Compound  Symmetry  Case  Functional  Remark  Result
cubic ZrCo4Au  No. 216  neutral Co antisite on the Au site (CoAu), 24-atom supercell, referenced to the pure elements  r2SCAN  -  defect formation enthalpy ΔHf 0.53 eV
AgNi3In  C2/m  -  TM  doubtful: it includes the strain energy of another functional's geometry  ΔHf 0.06 eV per atom
tetragonal TiAu2  No. 139  Pb-on-Ti substitution (PbTi), site fraction 1/9  PBEsol+DMFT  -  largest long-lived d-shell local moment in the paramagnetic state 0.509 μB; largest unscreened (instantaneous) d-shell local moment 1.699 μB
tetragonal AgCd2InS4  No. 121  Pb-on-In substitution (PbIn), site fraction 1/5  vdW-DF-cx  doubtful: the moment doesn't fit the electron count, so bands are partly filled on this k-mesh  total magnetic moment per cell 0.749 μB; maximum spin magnetic moment on a single atom 0.086 μB
fluorite PuO2  -  P-on-O substitution (PO), 6.25% P doping  PBEsol  doubtful  average DOS within approximately ±0.4 eV of the Fermi level 1.213 states/eV per atom; degree of spin polarisation around EF 99.97 %
monoclinic Sc8Ni6InSn  No. 10  -  PBEsol  -  compression modulus 106 GPa
tetragonal BaTiRhP2  No. 119  -  HSE06  -  calculated E_gap 0.00 eV
vacancy-ordered double perovskite Rb2ZrCl6 (111)  No. 225  thickness t = 5.8 Å  LDA  -  VBM depth below vacuum 7.07 eV
tetragonal SrAg2Te2  No. 139  neutral missing Ag atom (VAg), 25-atom supercell, referenced to the pure elements  HSE06  doubtful: it includes the strain energy of another functional's geometry  defect formation enthalpy ΔHf 0.82 eV
tetragonal WRu3Si2 (101)  No. 123  thickness t = 11.0 Å  r²SCAN+SOC  -  average DOS within approximately ±0.2 eV of the Fermi level 0.512 states/eV per atom
monoclinic Ag2MnF6  No. 12  -  PBEsol+DMFT  -  largest long-lived d-shell local moment in the paramagnetic state 2.990 μB; largest unscreened (instantaneous) d-shell local moment 3.113 μB
cubic K2NaCrH6 (110)  No. 225  thickness t = 8.5 Å  r2SCAN  -  net magnetic moment μ 0.30 μ_B/atom
tetragonal In2GaN3  No. 115  -  r²SCAN+D4  -  calculated largest gap near EF 0.344 eV; calculated energy gap between occupied and unoccupied states 0.344 eV
monoclinic In2GaP2Sb  No. 8  -  r2SCAN  -  ΔHf -0.31 eV per atom
EuTaO4  C2/c  N substituting for O (3-fold site), 1 in 16  r2SCAN  -  substitutional energy 5.24 eV
monoclinic Hf3VSe6Te2  No. 6  nanosheet, layer number N = 1  r²SCAN+D3(BJ)  -  workfunction 5.62 eV
monoclinic WMo3S7Se  No. 8  neutral Se antisite on the S site (SeS) (site 7 of 7), supercell size: 24 atoms  r²SCAN+D3(BJ)  -  mean outward displacement of first-shell atoms from the defect site 0.023 Å; displacement d_max of the most displaced host atom 0.033 Å
orthorhombic BaCa2Sn  No. 63  -  SOGGA  doubtful: it includes the strain energy of another functional's geometry  ΔHf -0.47 eV per atom
monoclinic In8Te2Se3S3  No. 8  -  r²SCAN+D3(BJ)  -  calculated min. direct gap 0.830 eV
tetragonal Ca2Cu3ZnGa4  No. 115  neutral Ca antisite on the Ga site (CaGa) (site 2 of 3), supercell size: 30 atoms  r2SCAN  -  average DOS within approximately ±0.4 eV of the Fermi level 0.396 states/eV per atom
monoclinic Ni2Fe2Co3  No. 8  -  r2SCAN  -  net magnetic moment μ 1.72 μ_B/atom
orthorhombic FePt3Ni4 (010)  No. 71  thickness t = 9.4 Å  r²SCAN+rVV10  doubtful  degree of spin polarisation around EF -73.58 %
monoclinic Ag2HgGeSSe3 (010)  No. 8  thickness t = 4.1 Å  HISS  -  calculated min. direct gap 3.189 eV
Rb2HgGeSe4  I-4  (100) surface, 7.7 Å film  PBEsol  -  E_vac − E_CBM 3.80 eV